Computed values

PET-MAD-S 1.6 (machine-learned potential) gives Sn₂Sc₈SeS₅ [Immm, no. 71] a cell volume per atom of 20.0 Å³ per atom. SevenNet-0 (machine-learned potential) gives a neutral Se-site vacancy (site 3 of 5) in Sn₂TaSSe₅ [Cm, no. 8] (27-atom cell, from the pure elements) (remark: doubtful: it includes the strain energy of another functional's geometry) a formation energy of 0.94 eV. r²SCAN+SOC predicts that AuPd₂Hf(1 1 0) [P4/mmm, no. 123] (12.1 Å film) has an electronic density of states near the Fermi level (within about 0.2 eV) of 0.378 states/eV per atom. HSE06 predicts that a neutral Ta-on-W antisite (14-fold site) in HfTa5W6 [C2/m] (24-atom cell) has an electronic density of states near the Fermi level (within about 0.4 eV) of 0.747 states/eV per atom. HSE03 predicts that Hg₃SeTe₂(1 0 0) [I4̄m2, no. 119] (4.5 Å film) has an EA of 3.80 eV. PBEsol predicts that ZrTiO [P3m1, no. 156] has a B_0 of 180 GPa. rev-vdW-DF2 gives a neutral Sr-site vacancy (16-fold site) in GaZnSr [Imm2, no. 44] (24-atom cell) an electronic density of states near the Fermi level (within about 0.4 eV) of 0.444 states/eV per atom. Measurements on the (001) surface of Ta (Im-3m) find a work function of 4.15 eV (single crystal, (001) face). r²SCAN predicts that Ta(0 0 1) [Im3̄m, no. 229] (4.9 Å film) has an E_vac − E_F of 3.72 eV. HSE06+D3(BJ) gives a neutral S-site vacancy (site 3 of 3) in Zr₂Hf₂S₃Se₅ [P1, no. 1] (24-atom cell, from the pure elements) (remark: doubtful: it includes the strain energy of another functional's geometry) a formation energy of 4.84 eV. rVV10 predicts that Se substituting for I (site 2 of 3) in Ta₃TeI₇ [P6₃mc, no. 186] (1 in 28) has a calculated HOMO-LUMO gap of 0.139 eV. r²SCAN gives BiIn₂Hg₄Sr₂Sb [Cm, no. 8] an electronic density of states near the Fermi level (within about 0.4 eV) of 0.264 states/eV per atom and a ΔH_mix relative to SrHg₂InBi (C2/m) and SrHg₂InSb (C2/m) of 0.445 meV atom⁻¹. LDA predicts that a neutral Te-site vacancy (site 4 of 6) in Mo₂STe₃ [P3m1, no. 156] (36-atom cell, from the pure elements) (remark: doubtful: it includes the strain energy of another functional's geometry) has a formation energy of 2.66 eV. HSE06 gives ThBa₂Li₂S₅(1 0 0) [C2/m, no. 12] (12.0 Å film) a calculated lowest direct bandgap of 2.920 eV. HSE06 predicts that Sn substituting for Si in La2Fe2GeSi [P4mm] (1 in 4) has an electronic density of states near the Fermi level (within about 0.4 eV) of 0.630 states/eV per atom. MS2 predicts that SnNiSc [F4̄3m, no. 216] has an electronic density of states near the Fermi level (within about 0.4 eV) of 0.896 states/eV per atom. MACE-MPA-0 (machine-learned potential) gives TaGaO₄ [C2/m, no. 12] a ΔE_f of -2.56 eV per atom. r²SCAN+D3(BJ) gives As substituting for Te in Rb5NaO2Te [P4/mmm] (1 in 4) a total spin moment per cell of 1 μB and a largest single-site spin moment (m_max) of 0.740 μB. r²SCAN predicts that Al₂GaP₃ [P31m, no. 157] has a ΔE_f of -0.67 eV per atom. rev-vdW-DF2 predicts that a 2D slab of CoSI [C2/m, no. 12] (1 layer) has a m_h* (harmonic average over directions) of 0.432 m_0. r²SCAN predicts that Al₅Ag₃(1 1 0) [P4/mmm, no. 123] (4.0 Å film) (remark: doubtful) has an E_vac − E_F of 4.43 eV. r²SCAN predicts that neutral O in an interstitial position in GeSi₅ [P6̄m2, no. 187] (48-atom cell, Si-rich) has a formation energy of -2.65 eV. LDA predicts that Ni substituting for Cu in chalcopyrite InCuTe₂ (1 in 10) (remark: doubtful: the moment doesn't fit the electron count, so bands are partly filled on this k-mesh) has a total spin moment per cell of 0.550 μB and a largest single-site spin moment (m_max) of 0.364 μB. BEEF-vdW gives Bi substituting for Si in Cu₂SiSe₃ [Cmc2₁, no. 36] (1 in 6) (remark: doubtful: it includes the strain energy of another functional's geometry) a substitution energy E_sub of 0.91 eV. HSE06 predicts that Zn₄AuCa₅(1 1 0) [P4/mmm, no. 123] (10.2 Å film) (remark: doubtful: it includes the strain energy of another functional's geometry) has a surface energy per unit area of 0.66 J m⁻².